crystal & space group & method & result \\
\hline
Fe3NiRh12 & P4/mmm, no. 123 & r2SCAN & electric field gradient Vzz at Ni 0.34 ×10²¹ V/m²; EFG asymmetry parameter η at the Ni site 0.00; Ni quadrupolar coupling magnitude 1.32 MHz; highest ν_NQR(Ni) 0.661 MHz \\
Ti6Pd5Pt & Immm, no. 71 & r2SCAN & bandgap calculated with spin–orbit coupling (SOC) 0.00 eV \\
CsLi2F3 & Cmcm, no. 63 & r2SCAN & hole effective mass along a 8.7 m_e; effective mass of holes in the b direction 8.7 m_e; hole effective mass along [001] 23 m_e \\
AuSnF6 & P-1, no. 2 & r2SCAN+rVV10 shifted to the HSE06 gap & direct absorption onset at α = 1 μm⁻¹ 3.17 eV; calculated absorption onset relative to the band gap 0.05 eV; direct absorption onset at α = 10 μm⁻¹ 3.18 eV; α_direct at λ = 589 nm 0.00 per μm; ideal solar cell efficiency for a 0.5 μm thick absorber with direct absorption only 1.6 % \\
Co2ZnSn & Fm-3m, no. 225 & r2SCAN + SOC & orbital moment of Co for c-axis magnetisation 0.038 μ_B; orbital moment of Co for a-axis magnetisation 0.047 μ_B \\
C18H42O2OsP2 & P-1, no. 2 & r2SCAN+rVV10 & occupation n_3p per P atom 2.7; occupied P 3p band centre relative to the VBM -3.99 eV; occupation n_2p per O atom 4.7; occupied O 2p band centre relative to the VBM -3.16 eV \\
TiFeP & P21/m & r2SCAN & Ti 3d PDOS at EF (states/eV/Ti atom) 0.68; Fe 3d PDOS at EF (states/eV/Fe atom) 0.65; P 3p PDOS at EF (states/eV/P atom) 0.066 \\
bismuth pentafluoride (BiF5) & C2/c, no. 15 & r2SCAN+rVV10 & electric field gradient Vzz at Bi 65.8 ×10²¹ V/m²; EFG asymmetry parameter η at the Bi site 0.02; Bi quadrupolar coupling magnitude 672 MHz; highest ν_NQR(Bi) 112 MHz \\